compound; case; method; remark; result
clean (110) facet of W; "reaction HfCp(NMe2)3 → C11H22HfN3* + H* (by C-H scission; HfCp(NMe2)3 = (cyclopentadienyl)tris(dimethylamido)hafnium) at a full inhibitor layer of butyltrihydroxysilane (bound by Si(nBu)(OH)3 → SiC4H11O3* + ½ H2; 5.4 per nm²), less one molecule per cell,, simulation cell cross-section 1.48 nm²"; r2SCAN+rVV10; "not checked against measurements; from a constrained structure, not a true saddle; the reference layer relaxed to a lower form"; "saddle-point energy relative to the isolated reactants 5.14 eV; E_a from the adsorbed state 5.90 eV; transition-state destabilization by the inhibitor (positive if raised), inhibited minus uninhibited surface at their respective best sites 8.35 eV"
bare TiN(100) slab; "Mo(CO)6 adsorbed on a full inhibitor layer of HCOOH (bound by HCOOH → CHO2* + ½ H2; 5.6 per nm²), simulation cell cross-section 1.78 nm²"; transition-state theory on optB88-vdW//r2SCAN+rVV10; "not checked against measurements; its electronic state is in doubt; with estimated vibrations"; log10(k_des/s⁻¹) for molecular desorption at 150 °C 12.7
clean (0001) facet of Ru; "reaction RuO4 → RuO3* + O* at a full inhibitor layer of 1-hexyne (bound by BuCCH → C6H9* + ½ H2; 6.3 per nm²), simulation cell cross-section 1.57 nm²"; r2SCAN+rVV10; "not checked against measurements; other bonds change too"; reaction energy to the adsorbed products, relative to the separated reactants -0.44 eV
amorphous WO3, OH coverage 4.1 nm⁻² (native WOx model); "tetrakis(dimethylamido)hafnium adsorbed on a full inhibitor layer of 3-hexyne (bound by hexyne + H* → C6H11*; 2.7 per nm²), cell footprint 1.46 nm², gas pressure set to 10 Pa"; transition-state theory on HSE06-D3(BJ)//r2SCAN+rVV10; "not checked against measurements; a structure isn't fully relaxed; one patch of a glass that a learned potential made; with estimated vibrations"; log10 θ_eq of the intact molecule at 250 °C, neglecting reactions -9.3
bare cubic TaN(100), distorted; "MoO2Cl2 adsorbed on a full inhibitor layer of pyridine (bound by pyridine → C5H4N* + ½ H2; 5.2 per nm²), 1.54 nm² cell, gas at 10 Pa"; transition-state theory on r2SCAN+rVV10; "not checked against measurements; the adsorbed precursor is ionized, so this holds only at about one per cell; the ideal slab's distortion is peculiar to this cell; the reference layer relaxed to a lower form; with estimated vibrations"; log10 θ_eq of the intact molecule at 400 °C, neglecting reactions -4.2
bare Cu(111); "reaction [C2H3O2]* + Ru(chd)(CO)3 → [C2H3O2]Ru(chd)(CO)2* + CO (Ru(chd)(CO)3 = tricarbonyl(1,3-cyclohexadiene)ruthenium) at a full inhibitor layer of acetic acid (bound by AcOH → C2H3O2* + ½ H2; 6.7 per nm²), 1.48 nm² cell"; rev-vdW-DF2//r2SCAN+rVV10; "not checked against measurements; an unconfirmed saddle"; "saddle-point energy relative to the isolated reactants 1.80 eV; E_a from the adsorbed state 2.13 eV"
hydroxylated monoclinic HfO2(-111), with 2.3 terminal OH and 2.3 bridging OH per nm²; "bis(ethylcyclopentadienyl)ruthenium adsorbed on a full inhibitor layer of aniline (bound by aniline + OH* → C6H6N* + H2O; 4.6 per nm²), less one molecule per cell,, 1.31 nm² cell"; transition-state theory on rev-vdW-DF2//r2SCAN+rVV10; "not checked against measurements; with estimated vibrations"; "Arrhenius activation energy of molecular desorption at 250 °C 0.60 eV; log10(k_des/s⁻¹) for molecular desorption at 150 °C 11.1; log10(k_des/s⁻¹) for molecular desorption at 250 °C 12.5"
Si(100)-(2×1), with one H on each dimer atom, carrying the product of Si-H* + Mo(NMe2)4 → Si-Mo(NMe2)3* + HNMe2; H2 adsorbed, 1.18 nm² cell; r2SCAN+rVV10; the precursor's own reaction is doubtful; "minimum H(molecule)–Mo(surface) distance 1.87 Å; adsorption-induced strain of the molecule's most stretched H–H bond 14 %"
hydroxylated monoclinic ZrO2(-111), with 4.5 bridging OH per nm²; "reaction C2H5O* + H2O → EtOH + OH* at a full inhibitor layer of ethanol (bound by EtOH + OH* → C2H5O* + H2O; 4.5 per nm²), 1.33 nm² cell, gas at 10 Pa"; transition-state theory on optB88-vdW//r2SCAN+rVV10; "r2SCAN+rVV10 missed its lab check on layers' densities and losses; a lower path may exist"; "Arrhenius activation energy of the reaction from the adsorbed state at 250 °C 0.80 eV; log10 of the rate constant from the adsorbed state in s⁻¹ at 250 °C 5.2; base-10 logarithm of the reactive sticking coefficient, 250 °C -2.5"
amorphous Al2O3 with 7.2 OH per nm²; reaction butanal → butanal* (bound by its C and its O, with one of the surface's OH pulled off it and onto the C in the product's settled form), 1.11 nm² cell, gas at 10 Pa; transition-state theory on rev-vdW-DF2//r2SCAN+rVV10; "this method missed its lab check on sticking probabilities; includes a surface proton's move; one patch of a glass that a learned potential made; the slab has a lower form"; "Arrhenius activation energy of the reaction from the adsorbed state at 250 °C 1.33 eV; log10 of the rate constant from the adsorbed state in s⁻¹ at 250 °C -1.1; log10 of the forward rate per site in s⁻¹ at 250 °C, ignoring the reverse reaction -5.9"
amorphous MoO3 with 4.1 OH per nm² (a model of molybdenum's native oxide); "H2O adsorbed on a full inhibitor layer of acetic acid (bound by AcOH + OH* → C2H3O2* + H2O; 4.1 per nm²), 1.46 nm² cell"; transition-state theory on optB88-vdW//r2SCAN+rVV10; "r2SCAN+rVV10 missed its lab check on layers' densities and losses; one patch of a glass that a learned potential made"; "Arrhenius activation energy of molecular desorption at 250 °C 0.31 eV; log10(k_des/s⁻¹) for molecular desorption at 150 °C 11.4; log10(k_des/s⁻¹) for molecular desorption at 250 °C 12.1; log10(k_des/s⁻¹) for molecular desorption at 350 °C 12.5; log10(k_des/s⁻¹) for molecular desorption at 450 °C 12.9"
a-SiO2 with an OH site density of 4.1 sites/nm²; "H2 adsorbed on a full inhibitor layer of butyltrihydroxysilane (bound by Si(nBu)(OH)3 + H* → SiC4H11O2* + H2O; 2.8 per nm²), simulation cell cross-section 1.45 nm²"; rev-vdW-DF2//r2SCAN+rVV10; "r2SCAN+rVV10 missed its lab check on layers' densities and losses; one patch of a glass that a learned potential made; the slab has a lower form"; molecular ΔE_ads (negative for binding) -0.09 eV
Si0.5Ge0.5(100)-2×1 surface with one hydrogen atom bonded to each end of every dimer; Si3H8 adsorbed, simulation cell cross-section 1.22 nm²; transition-state theory on rev-vdW-DF2//r2SCAN+rVV10; "not checked against measurements; one random arrangement of the alloy"; log10(k_des/s⁻¹) for molecular desorption at 150 °C 12.9
bare NiSi(010) surface, indexed in Pnma with b as the shortest axis; "reaction HfCp(NMe2)3 → Hf(C5H5)(NMe2)2* + NMe2* (with further changes of bonds; HfCp(NMe2)3 = (cyclopentadienyl)tris(dimethylamido)hafnium), cell footprint 1.13 nm², gas pressure set to 10 Pa"; transition-state theory on rev-vdW-DF2//r2SCAN+rVV10; "this method missed its lab check on sticking probabilities; crowded by its periodic images; the slab has a lower form"; log10 of the rate constant from the adsorbed state in s⁻¹ at 250 °C 9.7
a-Si3N4 slab terminated by NH2 (4.3 nm⁻²) and NH (4.3 nm⁻²); "reaction N-H* + Ru(EtCp)2 → N-Ru(EtCp)* + EtCpH (Ru(EtCp)2 = bis(ethylcyclopentadienyl)ruthenium) at a full inhibitor layer of phenol (bound by phenol → C6H5O* + H*; 1.7 per nm²), cell footprint 1.16 nm², gas pressure set to 10 Pa"; transition-state theory on r2SCAN+rVV10; "not checked against measurements; its edge-sharing tetrahedra may be unusually reactive; one patch of a glass that a learned potential made; the slab has a lower form; with estimated vibrations"; "base-10 logarithm of the per-site net rate in s⁻¹ at 150 °C, assuming no competing reactions -21.0; base-10 logarithm of the per-site net rate in s⁻¹ at 250 °C, assuming no competing reactions -17.3; base-10 logarithm of the per-site net rate in s⁻¹ at 350 °C, assuming no competing reactions -14.7"
AlN(0001), with NH2 on three in four of the top Al atoms and NH3 on the rest, carrying the product of N-H* + MoOF4 → N-MoOF3* + HF; reaction MoOF3* + H2 → MoHOF2* + HF, 1.00 nm² cell, gas at 10 Pa; transition-state theory on rev-vdW-DF2//r2SCAN+rVV10; "not checked against measurements; the polar slab has an unscreened field; the precursor's own reaction is doubtful; the reference surface relaxed to a lower form"; "Arrhenius activation energy of the reaction from the adsorbed state at 250 °C 1.34 eV; log10 of the rate constant from the adsorbed state in s⁻¹ at 250 °C -2.7; log10 k_r (reverse reaction, k_r in s⁻¹) at 250 °C 9.8; Arrhenius activation energy for product desorption into the gas phase at 250 °C 0.42 eV; decadic logarithm of the rate constant for release of the gaseous product from the surface in s⁻¹ at 250 °C 11.0; base-10 logarithm of the reactive sticking coefficient, 250 °C -16.0"
bare Ir(111); "reaction Ru(EtCp)2 → C14H17Ru* + H* (by C-H scission; Ru(EtCp)2 = bis(ethylcyclopentadienyl)ruthenium), 1.02 nm² cell"; optB88-vdW//r2SCAN+rVV10; "r2SCAN+rVV10 missed its lab check on barriers; a higher saddle may lie on the way; crowded by its periodic images"; saddle-point energy relative to the isolated reactants -1.46 eV
w-CoO(0001) with a bridging OH density of 5.7 × 10¹⁴ cm⁻² (Co native oxide model); "reaction O-H* + Ru(tmm)(CO)3 → O-Ru(CO)3(tmm·H)* (Ru(tmm)(CO)3 = tricarbonyl(trimethylenemethane)ruthenium) at a full inhibitor layer of aniline (bound by aniline + OH* → C6H6N* + H2O; 3.6 per nm²), less one molecule per cell,, simulation cell cross-section 1.40 nm²"; r2SCAN+rVV10; an unconfirmed saddle; "transition-state H–C distance (reacting atoms) 2.16 Å; transition-state Ru–O distance (reacting atoms) 2.76 Å; transition-state O–H distance (reacting atoms) 0.97 Å; transition-state Ru–C distance (reacting atoms) 3.12 Å"
hydroxylated wurtzite ZnO(0001) (5.6 bridging OH/nm²); "reaction O-[C3H9Si]* + Hf(NMe2)4 → O-Hf(NMe2)3* + [C3H9Si]NMe2 (Hf(NMe2)4 = tetrakis(dimethylamido)hafnium) at a full inhibitor layer of (dimethylamino)trimethylsilane (bound by SiMe3(NMe2) + H* → SiC3H9* + C2H7N; 2.8 per nm²), simulation cell cross-section 1.44 nm²"; rev-vdW-DF2//r2SCAN+rVV10; "not checked against measurements; a higher saddle may lie on the way; from a constrained structure, not a true saddle; the polar slab has an unscreened field"; "saddle-point energy relative to the isolated reactants 2.82 eV; E_a from the adsorbed state 3.32 eV"
Ge(100)-(2×1), with one H on each dimer atom; reaction MoCl5 → MoCl4* + Cl*, 1.28 nm² cell; HSE06-D3(BJ)//r2SCAN+rVV10; not checked against measurements; ΔE_r for forming the adsorbed products from the non-interacting reactants, with the surface annealed -1.46 eV
amorphous Si2N2O surface terminated with 1.7 NH2, 3.4 OH and 3.4 NH groups per nm²; reaction O-H* + Ru(dmbd)(CO)3 → O-Ru(CO)3(dmbd·H)* (Ru(dmbd)(CO)3 = tricarbonyl(2,3-dimethylbutadiene)ruthenium), cell footprint 1.18 nm², gas pressure set to 10 Pa; transition-state theory on HSE06-D3(BJ)//r2SCAN+rVV10; "r2SCAN+rVV10 missed its lab check on sticking probabilities; its edge-sharing tetrahedra may be unusually reactive; one patch of a glass that a learned potential made; the slab has a lower form; with estimated vibrations"; log10 of the rate constant from the adsorbed state in s⁻¹ at 250 °C -6.7
disordered RuO2 layer on Ru(0001), with 3.8 OH per nm² (a model of ruthenium's native oxide); reaction O-H* + HfCpCl3 → O-HfCl3* + CpH (HfCpCl3 = trichloro(cyclopentadienyl)hafnium), 1.57 nm² cell; RPBE//r2SCAN+rVV10; "not checked against measurements; its electronic state is in doubt; one patch of a glass that a learned potential made"; "reaction energy to the adsorbed products, relative to the separated reactants 0.86 eV; overall reaction energy, separated reactants to separated products 0.54 eV; E_des of the gaseous product -0.32 eV"
Cu2O(100) with 5.6 bridging OH per nm² (a model of copper's native oxide); "reaction O-[C6H11]* + Ru(EtCp)2 → O-Ru(EtCp)* + [C6H11]EtCp (Ru(EtCp)2 = bis(ethylcyclopentadienyl)ruthenium) at a full inhibitor layer of 3-hexyne (bound by hexyne + H* → C6H11*; 2.8 per nm²), less one molecule per cell,, 1.43 nm² cell"; r2SCAN+rVV10; not checked against measurements; "reaction energy to the adsorbed products, relative to the separated reactants 1.29 eV; overall reaction energy, separated reactants to separated products 1.69 eV"
clean (110) facet of Mo; "reaction [C4H9S]* + TaCl5 → Cl* + [C4H9S]TaCl4 at a full inhibitor layer of butanethiol (bound by BuSH → C4H9S* + ½ H2; 5.9 per nm²), cell footprint 1.54 nm², gas pressure set to 10 Pa"; transition-state theory on optB88-vdW//r2SCAN+rVV10; "not checked against measurements; an inhibitor lifts off the surface, over an unknown barrier; from a constrained structure, not a true saddle; includes a rearrangement of the surface; the top may be a constrained point on the way into the layer; with estimated vibrations"; "log10 of the rate constant from the adsorbed state in s⁻¹ at 400 °C -3.7; log10 k_r (reverse reaction, k_r in s⁻¹) at 400 °C 12.8"
a-InGaZnO4 with an OH site density of 6.9 sites/nm²; "reaction O-H* + Ru(EtCp)2 → O-Ru(EtCp)* + EtCpH (Ru(EtCp)2 = bis(ethylcyclopentadienyl)ruthenium) at a full inhibitor layer of aniline (bound by aniline + OH* → C6H6N* + H2O; 4.3 per nm²), cell footprint 1.16 nm², gas pressure set to 10 Pa"; transition-state theory on HSE06-D3(BJ)//r2SCAN+rVV10; "not checked against measurements; a higher saddle may lie on the way; one patch of a glass that a learned potential made; the slab has a lower form; with estimated vibrations"; "base-10 logarithm of the per-site net rate in s⁻¹ at 150 °C, assuming no competing reactions -43.1; base-10 logarithm of the per-site net rate in s⁻¹ at 250 °C, assuming no competing reactions -35.2; base-10 logarithm of the per-site net rate in s⁻¹ at 350 °C, assuming no competing reactions -29.8"
H-terminated 4H-SiC(0001) (one H per surface Si atom); RuO4 adsorbed, cell footprint 0.98 nm², gas pressure set to 10 Pa; transition-state theory on rev-vdW-DF2//r2SCAN+rVV10; "not checked against measurements; on the hexagonally stacked one of this polytype's two terraces"; log10 θ_eq of the intact molecule at 250 °C, neglecting reactions -9.3
rutile SnO2(110) bearing 4.7 on-top (terminal) OH and 4.7 bridging OH per square nanometre; "reaction O-[C3H9Si]* + HfCl4 → O-HfCl3* + [C3H9Si]Cl at a full inhibitor layer of (dimethylamino)trimethylsilane (bound by SiMe3(NMe2) + H* → SiC3H9* + C2H7N; 2.3 per nm²), less one molecule per cell,, cell footprint 1.29 nm², gas pressure set to 10 Pa"; transition-state theory on optB88-vdW//r2SCAN+rVV10; "not checked against measurements; from a constrained structure, not a true saddle; sensitive to the slab's thickness; with estimated vibrations"; "base-10 logarithm of the per-site net rate in s⁻¹ at 150 °C, assuming no competing reactions -18.0; base-10 logarithm of the per-site net rate in s⁻¹ at 250 °C, assuming no competing reactions -12.1; base-10 logarithm of the per-site net rate in s⁻¹ at 350 °C, assuming no competing reactions -8.3"